First-principles data

Within r2SCAN+rVV10, Pnma gadolinium scandate (001) with a Pm-3m potassium manganese fluoride (110) overlayer is found to have a work of separation of 2.18 J/m² and a shortest distance across of 2.02 Å. Within r2SCAN+rVV10, Pbcn calcium metaniobate (010) with a P63/mmc Ta3AlC2(0001) overlayer is found to have a shortest distance across of 2.07 Å and an interface dipole of 0.66 eV.